Simulation summary

## SnSi$_7$GeC (space group Cm)
BLYP results
remark: doubtful: it includes the strain energy of another functional's geometry
energy relative to the composition-weighted average of SnSi$_8$C and SnGe$_8$C in their Cm forms: -4.608 meV atom⁻¹